Calculated properties

r2SCAN meta-GGA run on Ta4Pd (Fmmm), (010) surface, 9.0 Å film finished: average DOS within approximately ±0.2 eV of the Fermi level = 0.956 states/eV per atom
r2SCAN meta-GGA run on (100) CuZr₈ surface (I4/mmm), 14.2-Å-thick slab finished: average DOS within approximately ±0.2 eV of the Fermi level = 1.180 states/eV per atom
HSE06 hybrid DFT run on (110) PdIrHfSc surface (F-43m), 4.6-Å-thick slab finished: average DOS within approximately ±0.2 eV of the Fermi level = 0.550 states/eV per atom
vdW-DF2 run on (010) TiHfGe₄ surface (Amm2), 3.7-Å-thick slab finished: average DOS within approximately ±0.2 eV of the Fermi level = 0.847 states/eV per atom